Q: What does DFT-r2SCAN give for orthorhombic Mg<sub>2</sub>CdZn<sub>2</sub>Se<sub>5</sub> [No. 44]?
A: The density is 4.51 g/cc, the E<sub>compound</sub> − E<sub>competing</sub> phases is 14 meV per atom and the E<sub>coh</sub> per atom is 3.08 eV atom⁻¹.